First-principles data

At the DFT (r2SCAN) level, Re on Mo's site next to interstitial H in 2H-MoS2 (P63/mmc) (2H polytype, at the measured lattice, charge 0) (remark: such values missed their lab check, which had only other elements) shows a S 2p XPS binding energy shift from the pristine host (initial-state approximation, one atom 0.7 Å away from the defect center) of 0.19 eV, an initial-state Mo 3d core-level shift (CLS) in binding energy vs. pristine bulk, mean over 2 atoms 2.3 Å from the defect centre of -0.02 eV, a S 2p XPS binding energy shift from the pristine host (initial-state approximation, one atom 2.8 Å away from the defect center) of 0.18 eV, an initial-state S 2p core-level shift (CLS) in binding energy vs. pristine bulk, mean over 2 atoms 2.9 Å from the defect centre of 0.12 eV, an initial-state S 2p core-level shift (CLS) in binding energy vs. pristine bulk, mean over 2 atoms 3.5 Å from the defect centre of 0.04 eV and an initial-state S 2p core-level shift (CLS) in binding energy vs. pristine bulk, mean over 2 atoms 4.0 Å from the defect centre of 0.02 eV.